Calculated properties

RPBE gives a Fe substitutional on Cu (Fe_Cu) in copper dialuminide [I4/mcm] (remark: it's magnetic in only some functionals) a Fe defect site moment along the supercell's total magnetic moment of 0.00 μ_B.
RPBE gives substitutional Fe (Fe_W) in tungsten [Im-3m] a Fe defect site moment along the supercell's total magnetic moment of 2.38 μ_B.